Simulation summary

formula, space group, case, functional, remark, result
Ti-Ta-Mo-Ru compound TiTaMoRu, "F4̄3m, #216", "Hf_Mo defect, substituted fraction x = 1/8", HSE06, -, D(E) averaged from about 0.4 eV below to about 0.4 eV above E_F 0.472 states/eV per atom
Ca-Pd-Al compound CaPd₃Al₂, "P6/mmm, #191", -, TPSS, doubtful, D(E) averaged from about 0.4 eV below to about 0.4 eV above E_F 0.290 states/eV per atom
Zr-Ru-Rh compound Zr₄Ru₃Rh, "Amm2, #38", -, HSE06, -, D(E) averaged from about 0.4 eV below to about 0.4 eV above E_F 0.452 states/eV per atom
Hf-Zr-Ni compound HfZrNi₃, "Cmc2₁, #36", -, PBEsol, -, D(E) averaged from about 0.4 eV below to about 0.4 eV above E_F 0.958 states/eV per atom; mixing enthalpy with respect to Cmce Zr₂Ni₃ and Cmce Hf₂Ni₃ 0.554 meV/atom
Sc₄STe₅, "P1̄, #2", "As_Te defect (site 1 of 3), substituted fraction x = 1/15", PBEsol, -, D(E) averaged from about 0.4 eV below to about 0.4 eV above E_F 0.339 states/eV per atom
NbV5C4, P4/m, -, LDA, -, D(E) averaged from about 0.4 eV below to about 0.4 eV above E_F 0.541 states/eV per atom; mixing enthalpy with respect to P4/mbm Nb₃C₂ and P4/mbm V₃C₂ 98.38 meV/atom
Si5C3, P3m1, -, LDA, -, D(E) averaged from about 0.4 eV below to about 0.4 eV above E_F 0.209 states/eV per atom
barium ruthenium oxide Ba₄Ru₃O₁₀, "Cmce, #64", "Bi_Ru defect (site 1 of 2), substituted fraction x = 1/6", PBEsol, -, D(E) averaged from about 0.4 eV below to about 0.4 eV above E_F 0.502 states/eV per atom; degree of spin polarisation around E_F -5.03 %; total magnetic moment per cell 4.921 μB; max. atomic spin moment m_s 0.983 μB
Ti-Cu-Al compound Ti₃Cu₂Al, "P4/mmm, #123", "Ag_Cu defect, substituted fraction x = 1/8", PBEsol, -, D(E) averaged from about 0.4 eV below to about 0.4 eV above E_F 1.049 states/eV per atom
Hf-Pt-Zn compound HfPtZn, "P6̄2m, #189", -, PBEsol, -, D(E) averaged from about 0.4 eV below to about 0.4 eV above E_F 0.570 states/eV per atom; G_Hill 55.98 GPa; E_VRH 151.3 GPa; C11 260.0 GPa; C12 140.2 GPa; C13 147.7 GPa
Ca4LaY3Te7S, P1, close pair, mBEEF, -, D(E) averaged from about 0.4 eV below to about 0.4 eV above E_F 0.423 states/eV per atom
MgLaRu2Ge2, P4mm, "neutral Ge-on-Ru antisite, 24-atom cell", PBEsol, -, D(E) averaged from about 0.4 eV below to about 0.4 eV above E_F 0.495 states/eV per atom